First-principles data

formula; symmetry; system; theory; remark; result
clean wurtzite ZnO(101̄0); -; ordered monolayer of the carboxylic acid C12H25NO2 (R-COOH → RCOO* + H*, R = 11-aminoundecyl, H* on a surface anion), 2.98 molecules per nm², 1 per cell; BEEF-vdW on rev-vdW-DF2 geometries; not checked against measurements; ΔE_rxn per molecule (vs uncoated surface + gas, negative if favourable) -2.90 eV
amorphous InZnO_x (In/Zn = 1/3); -; "In atom (bonded to 6 O; 2.73 Å from the defect) at an O vacancy holding two H (charge +2; as one H on metal and a hydroxyl; the missing O was bonded to 1 In and 3 Zn; nearest metals In at 1.9 Å, Zn at 2.2 Å, Zn at 2.2 Å, Zn at 2.3 Å and In at 3.3 Å)"; r²SCAN; "such values missed their lab check, which had only other elements; a learned potential made the glass"; "¹¹⁵In C_Q -182 MHz; asymmetry ηQ of the quadrupole coupling tensor 0.39"
amorphous InZnO_x (In/Zn = 2/1); -; In atom (bonded to 6 O at 2.10 to 2.32 Å), defect-free, quenched sample 7; r²SCAN with semicore states; "such values missed their lab check, which had only other elements; a learned potential made the glass; the sign means little, as η is near 1"; ¹¹⁵In C_Q 175 MHz
indium monophosphide; F4̄3m, cubic; Cd_In at the P core of the 90° Shockley partial dislocation, Burgers vector 1/6⟨112⟩, line along ⟨110⟩, glide plane (111), core structure: glide set, with the double-period reconstruction, one defect per 16.7 Å of line; r²SCAN; -; "distance between cadmium and its closest atom in the bulk, charge -1 2.56 angstrom; Löwdin partial charge of Cd in the bulk for the -1 charge state 1.30 e"
atomic N adsorbed on Ir(111) precovered with 1.9 (EtCp) per nm²; -; 1.61 nm² cell; r²SCAN+rVV10//rev-vdW-DF2; the same calculation in rev-vdW-DF2 missed its lab check on clean surfaces; ΔE_form (ref. NH₃(g) and H₂(g)) 0.66 eV
SiO₂ on polar GaN surfaces; -; "O atom (bonded to 1 Si at 1.60 Å and 1 Ga at 1.82 Å with an angle of 126°; 2.5 Å from the defect's centre; 0.9 Å into the amorphous SiO2 from the interface at the Ga face (0001) of GaN) at a Ga dangling bond (backed by three N) with added OH (charge 0; 0.4 Å into the amorphous SiO2 from the interface at the Ga face (0001) of GaN) in a stack"; r²SCAN ΔSCF on HSE06 geometries; "atoms' shifts narrowly missed their lab check; one small model of the interface"; ΔEB(O 1s) referenced to the average line position inside the a-SiO₂ layer without the defect -1.28 eV
Si on Ga's site near the interface of Si3N4 on the polar faces of Al0.25Ga0.75N; -; 1.5 Å into the Al0.25Ga0.75N from interface 2, the N face, (000-1), of Al0.25Ga0.75N against Si3N4, at a site bonded to 4 N; HSE06; "one site in one model; one charge is only metastable; this method missed its lab check; includes rebonding"; mass-weighted atomic displacement on charge capture or emission, ΔQ (+1/-1) 5.5 amu^½ Å
clean (001) surface of monoclinic HfO₂; -; ordered monolayer of the carboxylic acid C12H24O3 (R-COOH → RCOO* + H*, R = 11-hydroxyundecyl, H* on a surface anion), 3.79 molecules per nm², 1 per cell; rev-vdW-DF2; "this kind of calculation missed its lab check; includes a rearrangement of the surface"; monolayer height, measured from the uncoated surface's highest atom to the molecules' highest atom with H omitted 11.0 angstrom
amorphous indium gallium zinc oxide with an atomic ratio of In:Ga:Zn = 1:4:1; -; O atom (bonded to 2 Ga and 1 Zn at 1.83 to 1.98 Å), defect-free, quenched sample 8; r²SCAN with semicore states; "such values missed their lab check; a learned potential made the glass"; C_Q (e²qQ/h) of ¹⁷O 5.36 MHz
MoP; P-6m2; Ga on Mo's site; r²SCAN; not checked against measurements; Ga impurity formation energy, referenced to bulk Ga and bulk Mo 3.60 eV
single Fe adatom at a densely packed step edge of Nb(110); -; -; transition-state theory on r²SCAN+rVV10 with PBEsol's prefactor; "this method missed its lab check on barriers; the adatom is metastable, as it's lower once it enters or rearranges the surface; the slab's magnetism may be an artefact; the prefactor is assumed, and may be tenfold off"; "single-path rate of adatom descent at the step via atomic exchange at 25 °C 1.5e+06 s⁻¹; single-path rate of adatom descent at the step via atomic exchange at 100 °C 2.6e+07 s⁻¹; single-path rate of adatom descent at the step via atomic exchange at 250 °C 6.5e+08 s⁻¹; single-path rate of adatom descent at the step via atomic exchange at 400 °C 3.8e+09 s⁻¹"
α-aluminum(III) oxide; -; F–Mg defect pair (F_O–Mg_Al), charge +1, spin 1/2, about C1 symmetry, nucleus: O with 4 Al at 1.86 to 2.01 Å, 2.62 Å from the atom with the most spin; HSE06; HSE06, which gave the structure, may spread the hole too far; "principal component of A(¹⁷O) with the smallest absolute value 4.53 MHz; ¹⁷O A-tensor eigenvalue of intermediate magnitude 4.59 MHz; ¹⁷O A-tensor eigenvalue of largest magnitude -13.4 MHz; core correction A1c to the ¹⁷O Fermi-contact hyperfine coupling 4.69 MHz"
amorphous indium gallium zinc oxide with an atomic ratio of In:Ga:Zn = 3:1:1; -; "O atom (neighbours Ga at 1.88 Å (which has 4 O), In at 2.16 Å (5 O), In at 2.19 Å (3 O), In at 2.40 Å (6 O); 2.51 Å from the defect) at an O vacancy holding two H (charge 0; as two H on metals; the missing O was bonded to 2 In and 1 Ga; nearest metals In at 1.8 Å, Ga at 2.0 Å, In at 2.9 Å, Zn at 3.1 Å and In at 3.3 Å)"; r²SCAN; "not checked against measurements; a learned potential made the glass; includes a lasting rearrangement of the glass; with the core hole its sign may differ"; "O 1s XPS binding energy shift (initial-state approximation) referenced to the mean of all O sites in the defect-free film 0.82 eV; defect-induced initial-state shift in the O 1s binding energy of the same atom 0.97 eV"
m-zirconium(IV) oxide; -; Pb substituting for Zr, net spin 0 μB at charge 0 and 1 μB at charge -1; HISS; one charge is never the lowest (negative U); "mass-weighted structural difference ΔQ = (Σ mi ΔR_i²)^½ between charge states 0 and -1 1.75 amu^½ Å; largest atom displacement on changing charge state, 0/-1 0.17 angstrom"
interstitial Fe near the interface of Si4O5N2 on Si(001); -; 0.2 Å into the Si from interface 2, bonded to 1 N + 4 Si at charge +2, bonded to 1 N + 5 Si at charge -1; HSE06; "one site in one model; this method missed its lab check"; isotropic HFCC (57Fe) of the atom with the largest spin population, charge state +1 -12.0 MHz
aluminium nitride; -; B–Be defect pair (B_Al–Be_Al), charge 0, spin 1/2, about C1 symmetry, nucleus: Al with 4 N at 1.87 to 1.95 Å, 1.95 Å from the atom with the most spin; r²SCAN on HSE06 geometries; the isotropic part lacks core polarization; "isotropic ²⁷Al HFCC -27.0 MHz; ²⁷Al dipolar hyperfine coupling b (A∥ = a_iso + 2b) 0.62 MHz"